Simulation summary

Formula  Case  Functional  Remark  Lower limit of log10 of the uptake rate on oxidised Cu over that on SiO2 (150 °C)  Lower limit of log10 of the uptake rate on oxidised Cu over that on SiO2 (250 °C)  Lower limit of log10 of the uptake rate on oxidised Cu over that on SiO2 (350 °C)  Upper limit of log10 of the uptake rate on oxidised Cu over that on SiO2 (150 °C)  Upper limit of log10 of the uptake rate on oxidised Cu over that on SiO2 (250 °C)  Upper limit of log10 of the uptake rate on oxidised Cu over that on SiO2 (350 °C)
Cu₂O(100) model of Cu native oxide with 5.6 bridging OH nm⁻² compared with amorphous SiO₂ with 4.1 OH nm⁻²  initial uptake of HfCl4 after the inhibitor aniline (100 Pa; a full layer wherever it stays), under 10 Pa of precursor  transition-state theory on optB88-vdW//r2SCAN+rVV10 (no better than guessing on published processes)  r2SCAN+rVV10 missed its lab check on sticking probabilities; first steps on ideal surfaces, not a film's selectivity; one patch of a glass that a learned potential made; the limits are for a further step that takes 1 s or no time; the slab has a lower form; this approach missed its lab check on selectivity  -21.0  -17.7  -15.5  -17.8  -15.2  -13.3